Calculated properties

Within mTASK, Ca6S5Se (space group C2/m) (under 6 GPa pressure) (remark: doubtful: the run may have ended in a false, metastable or unconverged electronic or spin state) is found to have a theoretical E_g (direct) of 4.466 eV. Within DFT-r2SCAN, Ba4Cu (space group Pm-3m) is found to have a volume per atom of 55.5 Å³/atom. Within DFT-HSE06, HgCd5S4Te2 (space group R3) is found to have a heat of formation of -0.60 eV atom⁻¹. YBiO2I2 (space group P4mm) was studied in DFT (LDA), where its arithmetic mean of the Voigt and Reuss shear moduli equals 24.35 GPa, its modulus of elasticity (Hill average) equals 60.24 GPa, its elastic stiffness c11 equals 125.6 GPa, its elastic stiffness c12 equals 39.12 GPa and its elastic stiffness c13 equals 16.84 GPa. Within MACE-MPA-0 (machine-learned potential), Ba3Sc4O9 (space group R-3) (remark: without LO-TO splitting) is found to have an ω_max(Γ) of 687 cm⁻¹. Within B3LYP, Na3Cu2AuC6 (space group C2/m) is found to have a theoretical band gap of 2.67 eV. Within DFT-HSE06, Au3Li (space group P4/mmm) is found to have a theoretical band gap of 0.00 eV. RuGe2 (space group C2/m) (under 20 GPa pressure) was studied in DFT-r2SCAN, where its distance from ruthenium to the furthest atom in its first coordination sphere equals 2.961 angstrom and its relative change in volume ΔV/V_0 equals -9.597 %. MgCdSTe (space group P3m1) (under uniaxial strain of +0.5% in the [0001] direction) was studied in DFT-HSE06, where its theoretical band gap equals 1.53 eV. Within DFT-HSE06, Hg3ZnSe3Te (space group R3m) is found to have a theoretical band gap of 0.34 eV. Hf2IrRh (space group Fm-3m) was studied in HSEsol+SOC, where its theoretical band gap equals 0.00 eV. Within GW (G₀W₀@HSE06), Zn4As2IBr (space group I-4) ((100)-plane biaxial strain: +1.6%) is found to have a theoretical E_g (direct) of 2.541 eV. Sr2CuIrIn4 (space group Amm2) was studied in DFT-r2SCAN, where its heat of formation equals -0.46 eV atom⁻¹. Within DFT-r2SCAN, ceria (CeO2) (space group Fm-3m) (+1% biaxial strain in the (001) plane) is found to have a theoretical density of 7.020 g/cc, a mean nearest-neighbour distance of 2.365 angstrom, a shortest center-to-vertex distance in the O coordination polyhedron of 2.365 angstrom, a distance from oxygen to the furthest atom in its first coordination sphere of 2.365 angstrom and an ε_zz (z normal to the (001) plane) of -0.570 %. As measured, unstrained CeO2 (Fm-3m) has a density of 7.2 g/cm³ (theoretical (fully dense)). anti-CdI2-type Ti2O was studied in DFT-PBEsol, where its heat of formation equals -1.93 eV atom⁻¹. Nb4InZnC2 (space group P-6m2) was studied in MACE-MPA-0 (machine-learned potential), where its heat of formation equals -0.42 eV atom⁻¹.